## TlTeH (P-1), +0.8% biaxial strain in the (100) plane
r2SCAN+rVV10 results
remark: doubtful: the result may have an error that comes from the set-up or the analysis
softest optical mode frequency at q = 0 (negative if unstable): -93.68 cm^-1